DFT results

Calculations on MnAl2HfO6 (R3) with GW (G₀W₀@r2SCAN) (remark: not the ground state) yield a calculated band gap of 5.09 eV.

With SOGGA, we obtain for InGa5P2Sb4 (P3m1) (-1.5% equibiaxial strain in (0001)) a strain energy of 5.054 meV atom⁻¹ and an average in-plane normal stress (+ tensile, − compressive) of -1.981 GPa.

With evGW@r2SCAN, we obtain for Al4Se4TeS (Pmm2) (+1.5% biaxial strain in the (100) plane) a calculated band gap of 4.21 eV.

With PBEsol, we obtain for Sr3MnN3 (P6_3/m) (ferromagnetic) a DOS near EF (about ±0.4 eV) of 0.468 states/eV per atom, a spin polarization near the Fermi level of 54.26 % and a highest spin magnetic moment among all atomic sites of 0.988 Bohr magnetons.

Calculations on InSbP2O8 (C2/m) with HSE06 yield an E_form of -1.90 eV/atom.

With vdW-DF2, we obtain for AuInSe2 (R-3m) a DOS near EF (about ±0.2 eV) of 0.215 states/eV per atom and a mean Fermi velocity ⟨vF⟩ of 2.953 10⁵ m/s.

Calculations on L12 trinickel aluminide (-0.8% uniaxial deformation along [111]) with PET-OMat-S (machine-learned potential) yield a strain energy of 0.693 meV atom⁻¹ and an applied uniaxial stress (σ > 0 for tension) of -2.516 GPa.

Calculations on Ti5Sn (Cmmm) with r2SCAN yield a calculated band gap of 0.00 eV.

Calculations on TiCuAu (P6/mmm) with TM yield a calculated band gap of 0.00 eV.

With r2SCAN, we obtain for La4RhAg3 (Pmm2) a DOS near EF (about ±0.2 eV) of 0.819 states/eV per atom.

With r2SCAN, we obtain for CaRhCl6 (R-3) a DOS near EF (about ±0.2 eV) of 0.808 states/eV per atom.

Calculations on GaAl5P5As (P3m1) (-1.2% equibiaxial strain in (0001)) with HSE06 yield a calculated band gap of 1.82 eV.

Experimentally, unstrained ZnSiP2 (I-42d) has a hole mass of 0.4 m_e (300 K, Hall effect). Calculations on chalcopyrite-type zinc silicon phosphide (+0.8% equibiaxial strain in (001)) with PBEsol yield a hole effective mass mh* harmonically averaged over directions of 0.264 m_e, a strain energy of 0.978 meV atom⁻¹ and an average in-plane normal stress (+ tensile, − compressive) of 1.109 GPa.

With PBEsol, we obtain for TiRh2Al5 (Cm) a DOS near EF (about ±0.2 eV) of 0.527 states/eV per atom.

Calculations on ordered Hg0.5Cd0.5Se0.5Te0.5 (P3m1) (+1.2% uniaxial deformation along [1-100]) with PET-MAD-S 1.6 (machine-learned potential) yield a mean atomic volume of 32.5 Å³/atom.

With AK13, we obtain for ordered Ga0.875Al0.125Te0.25Se0.75 (P3m1) (-1% uniaxial deformation along [1-100]) a hole effective mass mh* harmonically averaged over directions of 0.456 m_e.

Calculations on CaPdGa2Ge (I4mm) with r2SCAN yield an E_form of -0.64 eV/atom.

Calculations on C26H12Se8 (P-1) (in the C26H12S8 lattice) with HSE06+D3(BJ) yield a calculated band gap of 1.87 eV.

Calculations on V6TeSe (P3) (at 3 GPa) with SCAN yield a DOS near EF (about ±0.4 eV) of 0.586 states/eV per atom.

Calculations on Y2H2BrI3 (P-3m1) (P-3m1 atomic arrangement with 20% mixed pairs) with PET-OMAD-S (machine-learned potential) (remark: doubtful: it includes the strain energy of another functional's geometry) yield an E_form of -1.46 eV/atom.

With vdW-DF2, we obtain for ordered Hf0.8Ti0.2SSe (P3m1) (remark: doubtful: the gap is so narrow that the bands may be crossed or inverted) a calculated band gap of 0.05 eV.

With r2SCAN, we obtain for Mn5Ta (P-62m) a mean atomic volume of 15.5 Å³/atom.

With MACE-MPA-0 (machine-learned potential), we obtain for W2Re2S5Te3 (P3m1) (remark: doubtful: it includes the strain energy of another functional's geometry) an E_form of -0.32 eV/atom.

Calculations on NaAgBaFeV2O8 (P3m1) (+1% equibiaxial strain in (0001)) with HSE06 yield a mean atomic volume of 13.3 Å³/atom.

With LAK, we obtain for Ca2AuO2I (R-3m) (remark: doubtful: it includes the strain energy of another functional's geometry) an E_form of -2.19 eV/atom.

Calculations on Pb3ZnSTe3 (R3m) (in the Cd3ZnSTe3 lattice) with r2SCAN (remark: doubtful: a control may not isolate what it is meant to, or may not be quite as described) yield an effective mass of electrons of 0.38 m_e.

Calculations on Ru3CoPt2Ni2 (Pmmm) with PET-OMat-S (machine-learned potential) yield a bulk modulus K of 229 GPa.

With PBEsol, we obtain for YCuF6 (R-3) (remark: doubtful) a hole effective mass mh* harmonically averaged over directions of 2.728 m_e.

With GFN1-xTB (tight binding), we obtain for NbWSe5 (P2_1/m) a mean atomic volume of 18.4 Å³/atom.

Calculations on Sc5Sn4 (C2/m) with HSE06 yield a calculated band gap of 0.00 eV.

Calculations on Cs2CeCl6 (P-3m1) with SG4 yield a bulk modulus K of 9 GPa.

Calculations on BaCaSbH (P6_3mc) with PBEsol yield a hole effective mass mh* harmonically averaged over directions of 1.341 m_e, a VRH shear modulus G of 13.57 GPa, an aggregate Young's modulus Y (VRH) of 35.05 GPa, an elastic constant C11 of 49.19 GPa and an elastic constant C12 of 21.79 GPa.